DFT results

When SiC (P63/mmc) is calculated with WC (remark: doubtful: it includes the strain energy of another functional's geometry), the energy relative to the R3m phase is 750.8 meV atom⁻¹.
When ZnCdS2 (P-4m2) is calculated with DFT (PBEsol), the energy relative to the R3m phase is -16.31 meV atom⁻¹.
When SiSn (F-43m) is calculated with DFT (PBEsol) (remark: doubtful: it includes the strain energy of another functional's geometry), the energy relative to the R3m phase is -50.54 meV atom⁻¹.
When wurtzite ZnS (input structure: wurtzite (B4)) is calculated with DFT (PBE), the energy relative to the R3m phase is 1.80 meV atom⁻¹.
When cubic BaTiO3 (Pm-3m) is calculated with PET-OMat-S (machine-learned potential), the energy relative to the R3m phase is 15.35 meV atom⁻¹.
When Bi2CaO4 (Imma) is calculated with BLYP (remark: doubtful: it includes the strain energy of another functional's geometry), the energy relative to the R3m phase is -25.44 meV atom⁻¹.
When β-InSe (P63/mmc) is calculated with PET-OMat-S (machine-learned potential) (remark: doubtful: it includes the strain energy of another functional's geometry), the energy relative to the R3m phase is -2.36 meV atom⁻¹.
We ran DFT (PBEsol) on BiSb (F-43m) (remark: doubtful: it includes the strain energy of another functional's geometry) and found that its energy relative to the R3m phase is 326.2 meV atom⁻¹.
We ran TPSS on NbLiO3 (Pm-3m) (remark: doubtful: it includes the strain energy of another functional's geometry) and found that its energy relative to the R3m phase is 76.09 meV atom⁻¹.
We ran DFT (LDA) on GaSe (Fm-3m) (remark: doubtful: it includes the strain energy of another functional's geometry) and found that its energy relative to the R3m phase is 142.4 meV atom⁻¹.
We ran PBE+D3(BJ) on 4Hc-TaSe2 and found that its energy relative to the R3m phase is -0.42 meV atom⁻¹.
We ran r²SCAN+D3(BJ) on BiAs (P63mc) (remark: doubtful: it includes the strain energy of another functional's geometry) and found that its energy relative to the R3m phase is 178.4 meV atom⁻¹.
We ran PBE+D3(BJ) on ZnMgO2 (P3m1) and found that its energy relative to the R3m phase is -27.41 meV atom⁻¹.
When h-BN (P63/mmc) is calculated with DFT (r2SCAN) (remark: doubtful: it includes the strain energy of another functional's geometry), the energy relative to the R3m phase is 1.59 meV atom⁻¹.
We ran PBE+D3(BJ) on MgAl2O4 (Cmcm) (remark: doubtful: it includes the strain energy of another functional's geometry) and found that its energy relative to the R3m phase is 34.10 meV atom⁻¹.
When orthorhombic NbKO3 (relaxed from Pm) is calculated with DFT (PBEsol) (remark: doubtful: it includes the strain energy of another functional's geometry), the energy relative to the R3m phase is 0.51 meV atom⁻¹.
When InAgTe2 (I-42d) is calculated with DFT (PBE), the energy relative to the R3m phase is -50.72 meV atom⁻¹.
We ran DFT (PBEsol) on GeSe (P63mc) and found that its energy relative to the R3m phase is 167.8 meV atom⁻¹.